We ran r2SCAN on the triclinic ordered Bi2Zr0.75Ti1.25O7(101) surface in P1 and found that its γ_surf is 0.91 J/m². When monoclinic Ga4Ge3O12 in C2/m (temperature: 300) is calculated with r2SCAN, the lattice thermal conductivity κ_L in the c direction at 300 K from the phonon BTE with the r2SCAN functional is 11.22 W/(m·K). We ran HSEsol on orthorhombic Ta2O3Cl3 in Amm2 and found that its computed electronic band gap is 1.43 eV. We ran r2SCAN+rVV10 on cubic CsGaCl3 in Fm-3m and found that its computed electronic band gap is 1.82 eV.